We ran PBE+D3 on AuCuO [Cmme, #67] (at the lattice parameters of AgCuO) and found that its highest Γ-point phonon frequency of the simulation cell is 617.4 cm⁻¹. When Co2ZrWO8 [Amm2, #38] is calculated with PET-OMat-S (machine-learned potential) (remark: not the ground state), the bulk modulus B0 is 49 GPa. When Sr2PH [P4/mmm] (on the lattice of Sr2AsH) is calculated with PET-MAD-S 1.6 (machine-learned potential), the C44 is 14.24 GPa, the Poisson's ratio (Voigt–Reuss–Hill average) is 0.206, the aggregate compressional wave velocity VP is 4.530 km s⁻¹, the polycrystalline shear wave velocity is 2.757 km s⁻¹ and the θD from the mean sound velocity is 305.1 K. When RbCrPbO4 [Pnma] is calculated with PBE+U, the maximum local spin moment is 1.030 μB.